Simulation summary

Q: What does DFT-PBEsol give for a (11-20) film of CdHgS2 (about 8 Å thick, with Se for the outermost S)?
A: The computed band gap is 1.3 eV.

Task: estimate the DFT (r2SCAN) result for Ti2SrBaO6 (P4/mmm, tetragonal).
Answer: computed band gap 2.2 eV
As measured, Ba0.5Sr0.5TiO3 (alloy, Pm-3m) has an optical gap of 3.05 eV (film, spin-coated at 5500 rpm on Si, annealed at 850 C, Tauc plot from reflectance).

Task: estimate the HSE06@PBE result for a freestanding sheet of Hg2GeO4 (Fddd, orthorhombic) (1-layer).
Answer: computed band gap 4.1 eV

Task: estimate the HSE03 result for a sheet of BiSbSeTe2 (P2/m) (3 layers).
Answer: computed band gap 0.6 eV

Q: What does hybrid DFT (HSE06) give for a (110)-oriented slab of SnTiS4 (slab thickness of about 8 Å, indexed in the ordered cell, S atoms nearest the surface replaced with Se)?
A: The computed band gap is 1.3 eV.

Q: What does DFT (LDA) give for the (010) surface of Ga3AlP3As (Cm) (5.9 Å film)?
A: The computed band gap is 0.4 eV.

Q: What does HSE06@PBE give for Nb2LiNaO6 (R3, rhombohedral)?
A: The computed band gap is 5.1 eV.

Task: estimate the DFT-PBE result for a (0001)-oriented rhombohedral Bi surface (R-3m, rhombohedral) (d_slab = 11.5 Å).
Answer: computed band gap 0.0 eV
Measurements on bulk Bi (R-3m) find a smallest direct gap of 0.01 eV (0 K, L-point gap of a semimetal, indirect band overlap).